compound  symmetry  system  theory  result
TiMnGe  P-62m  (11-21) surface, no spin  r²SCAN  γ_surf 2.21 J/m2
orthorhombic Al3Te5  #51  -  r²SCAN  shear modulus 16 GPa; modulus of elasticity in tension 40 GPa
cubic W3Mo  #225  -  G0W0 from r²SCAN  τe at 2 eV (G₀W₀) 14.8 fs; single-shot GW inelastic MFP of excited electrons at 2 eV 8.7 nm; single-shot GW inelastic MFP of excited electrons at 5 eV 1.9 nm; τh at 2 eV (G₀W₀) 17.2 fs; hole IMFP at 2 eV (G0W0) 9.4 nm
trigonal Sb6Te13  #164  element: Te  r²SCAN, initial state alone  mean initial-state Te 3d5/2 core-level binding energy 572.15 eV; range of initial-state Te 3d5/2 binding energies across sites 1.92 eV
rhombohedral Hf3Mo  #166  -  r²SCAN  volume 19.9 Å^3/atom
rhombohedral TlInTe2  #160  -  r²SCAN+rVV10  magnetic moment per atom 0.00 μB per atom
orthorhombic HgBeTe2  #33  -  r²SCAN+rVV10  bulk modulus 51 GPa
V2ReMn  P4/mmm  -  r²SCAN  shear modulus 110 GPa; modulus of elasticity in tension 267 GPa